Simulation summary

Crystal; Symmetry; Method; Result
FeNi3; P-6m2; r²SCAN; "width of hyperbolic range 0.00 eV; mean interband ε2 from 800 to 2500 nm 37"
Zr4GaGe7; I-4m2; r²SCAN; "nearest neighbours (Ge–Ge) 2.61 Å; nearest neighbours (Ga–Ge) 2.68 Å; nearest neighbours (Zr–Ge) 2.75 Å"